Calculated properties

r2SCAN+rVV10 predicts that Ag₂MnGeTe₄ in Pmn2₁ has an energy above hull (E_hull) of 31 meV atom⁻¹, an E_coh of 3.16 eV/atom, a volumetric mass density of 5.77 g/cm³ and a formation energy E_f calculated with spin–orbit coupling (SOC) of -0.165 eV/atom. r2SCAN predicts that Rh5IrS8 in F-43m has a L* of 75, an a* of -1, a CIE b* of 2 and a CIELAB chroma C* of 2. r2SCAN predicts that Nb₂V₄Co₃C₃ in C2/c has a ρλ figure of merit along the worst transport axis of 25.9 ×10⁻¹⁶ Ω m² and a transport spin polarization Pt of 1 %. r2SCAN+U predicts that EuCu₃Fe₄O₁₂ in Im3̄ has a linear pressure coefficient of Eg of -4.6 meV/GPa, a computed change in band gap per unit volumetric strain of 0.94 eV, a computed logarithmic volume derivative of the minimum direct bandgap of 1.06 eV, a d ln M/d ln V of 0.14 and a bulk modulus of elasticity of 206 GPa. r2SCAN+U gives Sr3MnSi2O8 in P-3m1 an energy separation to the next valence band of the same spin of 0.06 eV. r2SCAN+U gives CsRb₂MoF₆ in P2₁/c an absolute value of eQV_zz/h at the rubidium nucleus of 11.2 MHz, a highest Rb NQR frequency of 6.37 MHz, a Mo-site Vzz of 0.99 ×10²¹ V/m², a Mo-site field-gradient asymmetry parameter of 0.45, an absolute value of eQV_zz/h at the molybdenum nucleus of 0.525 MHz and a highest Mo NQR frequency of 0.152 MHz. r2SCAN predicts that Mg₇Zn₂ in P3̄m1 has an E_f of 0.00 eV/atom. HSE06 predicts that Ti₂Ni₂GaSb in I4̄2d has a computed bandgap of 0.71 eV.